the Ba-Pd-Pt-Zn compound BaPdPtZn (space group No. 160) was studied in r2SCAN, where its Fermi-level DOS projected onto Ba 5d orbitals (per eV per Ba atom) equals 0.46, its Fermi-level DOS projected onto Pd 4d orbitals (per eV per Pd atom) equals 0.18, its Fermi-level DOS projected onto Pt 5d orbitals (per eV per Pt atom) equals 0.20 and its Fermi-level DOS projected onto Zn 3d orbitals (per eV per Zn atom) equals 0.013.
the Nb-Fe-Sn compound Nb3Fe8Sn (space group No. 156) was studied in r2SCAN, where its Js equals 1.21 T and its spin polarization at the Fermi level equals 30 %.